{"formula": "a Si vacancy near the interface of Al2O3 on 4H-SiC(0001)", "case": "1.4 Å into the 4H-SiC from interface 2, the C face, (000-1), of 4H-SiC against Al2O3, at a site bonded to 4 C, Fermi level at the VBM of 4H-SiC, against Si", "xc": "hybrid DFT (HSE06)", "remark": "one site in one model; the defect moves or rebonds away from this site; not checked against measurements", "formation energy (q = +1) [eV]": 1.19, "formation energy (q = 0) [eV]": 3.80}
{"formula": "interstitial F in amorphous Ga-Zn oxide (Ga:Zn = 2:1)", "case": "at a site where it rests at charge -1 as a fluoride ion, with F bonded to Zn at 1.97 Å, Ga at 2.09 Å, Fermi level at the conduction band minimum, against ½F2", "xc": "HSE06 (relaxed in HSE06)", "remark": "a learned potential made the glass; not checked against measurements; one site in one model; includes a lasting rearrangement of the glass", "defect formation energy, q = -1 [eV]": -3.56}